First-principles data

Formula & Case & Method & Instantaneous restoring force experienced by S at time 93.7 fs [eV/Å] & Instantaneous restoring force experienced by S at time 117.76 fs [eV/Å] & Instantaneous restoring force experienced by S at time 142.9 fs [eV/Å] \\
\hline
GaAs(100)-(2×2), ending in As-S pairs & recoil ejection of S from the surface, S launched straight out along the surface normal, E_recoil = 7.263 eV, 2×S-Ga + 1×S-As bonds, 0.35 Å under the highest atom, A = 1.28 nm², T = 0 K, one run & r2SCAN molecular dynamics & 0.46 & 0.30 & 0.20 \\